Ta2Ni3Se8 in Pbam, No. 55
functional: r2SCAN shifted to the HSE06 gap
n_∞: 3.71
ε_∞: 13.7
refractive index at a wavelength of 589 nm: 3.70
static electronic birefringence: 0.157
refractive-index anisotropy at 589 nm: 0.789
lowest photon energy with direct absorption coefficient α_dir ≥ 1 μm⁻¹: 1.19 eV